Simulation summary

With HSE06, we obtain for HfPtPdCu in I-4m2 (+2.4% (001) biaxial strain) a mean atomic volume of 15.8 A^3/atom.
Calculations on TiMnRhGe in F-43m with HSE06 yield a mean atomic volume of 13.0 A^3/atom.
Calculations on HfZrTi2P2 in I4mm with optB88-vdW yield a mean atomic volume of 16.4 A^3/atom.
Calculations on AgTe2S in Cm with HSE06 yield a mean atomic volume of 26.8 A^3/atom.